Simulation summary

Q: What does PBEsol give for BaO<sub>6</sub>SnSrZr (space group #216) (+1.6% biaxial strain in the (001) plane)?
A: The energy relative to the unstrained cell is 7.043 meV/atom and the mean in-plane stress, positive in tension is 5.091 GPa.

Task: estimate the PBE result for Ge<sub>6</sub>SiSn<sub>5</sub> (space group #157) (+2% biaxial strain in the (0001) plane, other dimensions held).
Answer: energy relative to the unstrained cell 8.221 meV/atom and mean in-plane stress, positive in tension 2.251 GPa

Q: What does PBEsol give for BiCl<sub>3</sub> (space group #221) (-2% biaxial strain in the (001) plane)?
A: The energy relative to the unstrained cell is 10.46 meV/atom and the mean in-plane stress, positive in tension is -2.274 GPa.

Q: What does MACE-MPA-0 (machine-learned potential) give for CoIrSi<sub>2</sub> (space group #4) (+0.5% biaxial strain in the (001) plane)?
A: The energy relative to the unstrained cell is 0.621 meV/atom and the mean in-plane stress, positive in tension is 1.633 GPa.

Q: What does SevenNet-l3i5 (machine-learned potential) give for tetragonal Ruddlesden–Popper La<sub>4</sub>Ni<sub>3</sub>O<sub>10</sub> (+1.5% uniaxial strain along [001])?
A: The energy relative to the unstrained cell is 1.276 meV/atom and the uniaxial stress, positive in tension is 2.150 GPa.

Q: What does PBEsol give for ordered CoGe<sub>0.5</sub>Si<sub>0.5</sub> (space group #4) (+2% biaxial strain in the (001) plane)?
A: The energy relative to the unstrained cell is 9.382 meV/atom and the mean in-plane stress, positive in tension is 6.538 GPa.

Task: estimate the MACE-MPA-0 (machine-learned potential) result for BiLi<sub>2</sub>NbO<sub>6</sub> (space group #146) (+4.5% biaxial strain in the (0001) plane).
Answer: energy relative to the unstrained cell 32.35 meV/atom and mean in-plane stress, positive in tension 8.684 GPa

Task: estimate the MACE-MPA-0 (machine-learned potential) result for GeN<sub>2</sub>OSi (space group #8) (-1.5% biaxial strain in the (001) plane).
Answer: energy relative to the unstrained cell 5.294 meV/atom and mean in-plane stress, positive in tension -4.303 GPa

Q: What does vdW-DF2 give for PbSeSnTe (space group #123) (-1% biaxial strain in the (001) plane)?
A: The energy relative to the unstrained cell is 2.175 meV/atom and the mean in-plane stress, positive in tension is -1.002 GPa.

Task: estimate the PBEsol result for Ca<sub>2</sub>IN (space group #166) (-3% uniaxial strain along [11-20], other dimensions held).
Answer: energy relative to the unstrained cell 8.067 meV/atom and uniaxial stress, positive in tension -4.021 GPa

Task: estimate the PBE result for YSc2InN4 (space group I4/mmm) (-3% uniaxial strain along [110]).
Answer: energy relative to the unstrained cell 11.19 meV/atom and uniaxial stress, positive in tension -9.403 GPa

Task: estimate the PET-OMat-S (machine-learned potential) result for HfZrTi2Si4 (space group Pm) (+1% biaxial strain in the (001) plane).
Answer: energy relative to the unstrained cell 2.633 meV/atom and mean in-plane stress, positive in tension 2.560 GPa

Q: What does r2SCAN give for C<sub>2</sub>Si (space group #164) (+1% biaxial strain in the (0001) plane, other dimensions held)?
A: The energy relative to the unstrained cell is 3.124 meV/atom and the mean in-plane stress, positive in tension is 5.837 GPa.

Task: estimate the PET-MAD-S 1.6 (machine-learned potential) result for NiRu (space group #166) (+0.75% biaxial strain in the (0001) plane).
Answer: energy relative to the unstrained cell 2.437 meV/atom and mean in-plane stress, positive in tension 4.202 GPa

Q: What does PET-OMAD-S (machine-learned potential) give for ordered Cd<sub>0.5</sub>Hg<sub>0.5</sub>Te (space group #156) (+1.2% uniaxial strain along [1-100])?
A: The energy relative to the unstrained cell is 0.515 meV/atom and the uniaxial stress, positive in tension is 0.407 GPa.

Task: estimate the EAM (force field) result for Co<sub>4</sub>Fe<sub>5</sub>Ni (space group #65) (+2.4% biaxial strain in the (001) plane, other dimensions held).
Answer: energy relative to the unstrained cell 14.33 meV/atom and mean in-plane stress, positive in tension 8.056 GPa